Calculated properties

TiCoNi$_{2}$Al$_{2}$ (space group Amm2, orthorhombic) (+1.6% uniaxial strain along [010]) was studied in MACE-MPA-0 (machine-learned potential), where its E$_{strain}$ equals 1.714 meV per atom and its uniaxial stress σ (positive in tension) equals 2.805 GPa.

ordered Sc$_{0.5}$In$_{0.5}$N (space group R-3m, rhombohedral) (+3% uniaxial strain along [1-100]) was studied in DFT (r2SCAN) (remark: doubtful: it includes the strain energy of another functional's geometry), where its E$_{strain}$ equals 16.04 meV per atom.

Within GFN1-xTB (tight binding), hcp Rh (space group P63/mmc) (+1% uniaxial strain along [0001]) is found to have an E$_{strain}$ of 0.506 meV per atom and a uniaxial stress σ (positive in tension) of 1.362 GPa.

HfZrTi2N4 (space group Pmmm) (+2.4% biaxial strain in the (100) plane) was studied in SevenNet-l3i5 (machine-learned potential), where its E$_{strain}$ equals 18.44 meV per atom and its avg. in-plane stress (+ = tension) equals 11.00 GPa.

Within DFT-PBEsol, ordered Ge$_{0.125}$Si$_{0.875}$ (space group R3, rhombohedral) (-1% biaxial strain in the (0001) plane) is found to have an E$_{strain}$ of 2.159 meV per atom and an avg. in-plane stress (+ = tension) of -1.871 GPa.

purple plague (AuAl2) (space group Fm-3m) (+1.5% uniaxial strain along [001], other dimensions held) was studied in EAM (force field), where its E$_{strain}$ equals 0.623 meV per atom and its uniaxial stress σ (positive in tension) equals 0.664 GPa.

Within DFT (LDA), α-tin monoxide (+3% biaxial strain in the (001) plane, other dimensions held) (remark: doubtful: it includes the strain energy of another functional's geometry) is found to have an E$_{strain}$ of 43.78 meV per atom.

Ga$_{4}$Al$_{4}$P$_{7}$As (space group P3m1, trigonal) (-1% uniaxial strain along [0001]) was studied in GFN1-xTB (tight binding), where its E$_{strain}$ equals 0.891 meV per atom and its uniaxial stress σ (positive in tension) equals -1.268 GPa.

Within PET-OMAD-S (machine-learned potential), ordered Hf$_{1.5}$Zr$_{0.5}$N (space group Amm2, orthorhombic) (-3% biaxial strain in the (001) plane) is found to have an E$_{strain}$ of 35.42 meV per atom and an avg. in-plane stress (+ = tension) of -12.15 GPa.

Within PET-OMat-S+D3(BJ) (machine-learned potential), Sc$_{2}$In$_{2}$AlN$_{5}$ (space group R3m, rhombohedral) (+1.6% biaxial strain in the (0001) plane, other dimensions held) is found to have an E$_{strain}$ of 8.779 meV per atom and an avg. in-plane stress (+ = tension) of 7.482 GPa.

ordered W$_{0.5}$Mo$_{0.5}$N (space group Pmm2, orthorhombic) (+1.5% uniaxial strain along [010], other dimensions held) was studied in SevenNet-l3i5 (machine-learned potential), where its E$_{strain}$ equals 4.307 meV per atom and its uniaxial stress σ (positive in tension) equals 8.829 GPa.

Mg2Pb (space group Fm-3m) (-0.75% biaxial strain in the (001) plane) was studied in EAM (force field), where its E$_{strain}$ equals -0.125 meV per atom and its avg. in-plane stress (+ = tension) equals 0.093 GPa.

willemite-II silicon nitride (+3% biaxial strain in the (001) plane) was studied in PET-OMAD-S+D3(BJ) (machine-learned potential), where its E$_{strain}$ equals 18.42 meV per atom and its avg. in-plane stress (+ = tension) equals 10.18 GPa.

Within PET-OMat-S+D3(BJ) (machine-learned potential), ordered CdS$_{0.5}$Se$_{0.5}$ (space group P3m1, trigonal) (+1% biaxial strain in the (0001) plane) is found to have an E$_{strain}$ of 1.482 meV per atom and an avg. in-plane stress (+ = tension) of 0.857 GPa.

Ta$_{2}$NbV$_{3}$N$_{6}$ (space group P-6, hexagonal) (+1% biaxial strain in the (0001) plane) was studied in DFT (r2SCAN), where its E$_{strain}$ equals 4.213 meV per atom and its avg. in-plane stress (+ = tension) equals 6.717 GPa.

HfZr$_{3}$S$_{2}$Se$_{6}$ (space group Pm, monoclinic) (-3% uniaxial strain along [010]) was studied in PBE+D3(BJ), where its E$_{strain}$ equals 7.994 meV per atom and its uniaxial stress σ (positive in tension) equals -3.505 GPa.